r2SCAN+rVV10 run on Lu3Se4 [R-3m] finished: D_calc = 7.95 g/cm^3, cohesive energy = 5.45 eV/atom, D(EF) = 0.204 per eV per atom
DFT (r2SCAN) run on (11-20)-oriented LiNbO3-type nickel titanate surface finished: VBM depth below vacuum = 6.28 eV
r2SCAN, intrinsic part, bands filled at 300 K run on AsBi3 [R-3m] finished: r²SCAN intrinsic SHC for a spin current polarized along its flow direction = 177 ħ/e S/cm, spin Hall conductivity (r2SCAN) = 909 ħ/e S/cm
DFT (r2SCAN) run on AlCaGa2N3O [P63mc] finished: D_calc = 4.65 g/cm^3, signed distance to the hull of all other phases (positive above) = 68 meV atom⁻¹, cohesive energy = 5.03 eV/atom
r2SCAN+rVV10 run on (104)-oriented Cu2Ge2Sr surface [I4/mmm] finished: surface formation energy = 1.15 J/m²
Boltzmann equation in PET-MAD, on a structure that the potential relaxed and DFT didn't run on ordered Mg0.375Cd0.625S [P3m1], temperature: 300 finished: mean LTC at 300 K (phonon Boltzmann equation, machine-learned force field) = 7.64 W m-1 K-1, lattice thermal conductivity along the most conductive direction at 300 K from the Boltzmann transport equation with a machine-learned potential = 9.87 W m-1 K-1, lattice contribution to the thermal conductivity at 300 K, minimized over direction (Boltzmann equation, ML interatomic potential) = 3.16 W m-1 K-1, lattice thermal conductivity anisotropy ratio κ_max/κ_min at 300 K (BTE, machine-learned potential) = 3.12, average lattice thermal conductivity without isotope scattering at 300 K from the Boltzmann transport equation with a machine-learned interatomic potential = 7.97 W m-1 K-1, mode-averaged relative phonon linewidth ⟨Γ/ω⟩ (MLFF + BTE, 300 K) = 1.08 %
DFT (r2SCAN) run on Ge2NdZn2 [I4/mmm] (remark: 4f moments left out) finished: magnetic moment per atom = 0.00 μB per atom
DFT (r2SCAN) run on Bi2Cs2Zr [Ibam] finished: D_calc = 5.13 g/cm^3, signed distance to the hull of all other phases (positive above) = -35 meV atom⁻¹, cohesive energy = 2.87 eV/atom
r2SCAN+U run on CuK3O2 [P41212] finished: theoretical minimum direct band gap = 2.31 eV
DFT (r2SCAN) run on (111)-oriented antifluorite magnesium germanide surface [Fm-3m] finished: VBM depth below vacuum = 3.32 eV
DFT (r2SCAN) run on Hf18Li5MgN24 [P-3m1] finished: smallest principal value of ħω_p = 5.24 eV, intermediate-to-maximum principal plasma frequency ratio = 1, α_sol (flat surface) = 42 %, visible light transmittance of a film 10 nm thick = 92 %, −Re(ε)/Im(ε) at a wavelength of 633 nm = 0.30, spectral reflectance at 633 nm = 27 %
DFT (r2SCAN) run on AsGeLiMgMn2 [P4mm] finished: rigidity modulus = 38 GPa, elastic modulus = 93 GPa